Compound & Method & Remark & Result \\
\hline
InAs0.9375Sb0.0625/AlAs0.1875Sb0.8125 on InAs(110) & HSE06+SOC & - & conduction band lineup (AlAs₀.₁₈₇₅Sb₀.₈₁₂₅ measured from InAs₀.₉₃₇₅Sb₀.₀₆₂₅) 1.298 eV; valence band lineup (InAs₀.₉₃₇₅Sb₀.₀₆₂₅ measured from AlAs₀.₁₈₇₅Sb₀.₈₁₂₅) -0.022 eV; calculated band gap of InAs₀.₉₃₇₅Sb₀.₀₆₂₅ 0.221 eV; calculated band gap of AlAs₀.₁₈₇₅Sb₀.₈₁₂₅ 1.496 eV \\
GaSb/Ga₀.₂₅In₀.₇₅As (substrate: GaSb(001)) & HSE06+SOC & - & conduction band lineup (Ga0.25In0.75As measured from GaSb) -0.875 eV; valence band lineup (GaSb measured from Ga0.25In0.75As) 0.479 eV; calculated band gap of GaSb 0.589 eV; calculated band gap of Ga0.25In0.75As 0.194 eV \\
In₀.₉₃₇₅Ga₀.₀₆₂₅As₀.₁₈₇₅P₀.₈₁₂₅/Ga₀.₁₂₅In₀.₈₇₅P (substrate: InP(110)) & HSE06+SOC & - & conduction band lineup (Ga0.125In0.875P measured from In0.9375Ga0.0625As0.1875P0.8125) 0.034 eV; valence band lineup (In0.9375Ga0.0625As0.1875P0.8125 measured from Ga0.125In0.875P) 0.082 eV; calculated band gap of In₀.₉₃₇₅Ga₀.₀₆₂₅As₀.₁₈₇₅P₀.₈₁₂₅ 1.197 eV; calculated band gap of Ga0.125In0.875P 1.314 eV \\
In0.125Al0.4375Ga0.4375N/GaN on GaN(0001) & HSE06+SOC & - & conduction band lineup (GaN measured from In₀.₁₂₅Al₀.₄₃₇₅Ga₀.₄₃₇₅N) -0.111 eV; calculated band gap of In₀.₁₂₅Al₀.₄₃₇₅Ga₀.₄₃₇₅N 3.548 eV; calculated band gap of GaN 3.223 eV \\
In₀.₆₈₇₅Al₀.₃₁₂₅As₀.₈₇₅P₀.₁₂₅/InP (substrate: InP(001)) & HSE06+SOC & - & conduction band lineup (InP measured from In₀.₆₈₇₅Al₀.₃₁₂₅As₀.₈₇₅P₀.₁₂₅) -0.013 eV; valence band lineup (In₀.₆₈₇₅Al₀.₃₁₂₅As₀.₈₇₅P₀.₁₂₅ measured from InP) 0.285 eV; calculated band gap of In₀.₆₈₇₅Al₀.₃₁₂₅As₀.₈₇₅P₀.₁₂₅ 1.113 eV; calculated band gap of InP 1.384 eV \\
Ga₀.₉₃₇₅In₀.₀₆₂₅Sb/Ga₀.₃₁₂₅Al₀.₆₈₇₅Sb (substrate: InAs(001)) & HSE06+SOC & - & conduction band lineup (Ga0.3125Al0.6875Sb measured from Ga0.9375In0.0625Sb) 0.458 eV; valence band lineup (Ga0.9375In0.0625Sb measured from Ga0.3125Al0.6875Sb) 0.324 eV; calculated band gap of Ga0.9375In0.0625Sb 0.516 eV; calculated band gap of Ga0.3125Al0.6875Sb 1.298 eV \\
LaGaO3/Y0.5Bi0.5Al0.25Sc0.75O3 on Y0.5Bi0.5Al0.25Sc0.75O3(001) & a dielectric-dependent hybrid+SOC & this method failed a lab check: barrier for electrons & conduction band lineup (Y₀.₅Bi₀.₅Al₀.₂₅Sc₀.₇₅O₃ measured from LaGaO₃) -0.510 eV \\
In₀.₂₅Al₀.₇₅As₀.₁₈₇₅P₀.₈₁₂₅/In₀.₅Ga₀.₅As₀.₁₂₅P₀.₈₇₅ (substrate: GaAs(110)) & HSE06+SOC & - & conduction band lineup (In₀.₅Ga₀.₅As₀.₁₂₅P₀.₈₇₅ measured from In₀.₂₅Al₀.₇₅As₀.₁₈₇₅P₀.₈₁₂₅) 0.060 eV; valence band lineup (In₀.₂₅Al₀.₇₅As₀.₁₈₇₅P₀.₈₁₂₅ measured from In₀.₅Ga₀.₅As₀.₁₂₅P₀.₈₇₅) -0.381 eV; calculated band gap of In₀.₂₅Al₀.₇₅As₀.₁₈₇₅P₀.₈₁₂₅ 2.114 eV; calculated band gap of In₀.₅Ga₀.₅As₀.₁₂₅P₀.₈₇₅ 1.793 eV \\